DFT results

Compound	Symmetry	System	Functional	Remark	Result
Li3VTe3S	R3m, #160	-	HSE	-	calculated smallest direct gap 2.238 eV
Pb2ZrTiO6	R3m, #160	under biaxial strain of +1% in the (0001) plane	GGA-PBE	doubtful	electron effective mass 1.68 electron masses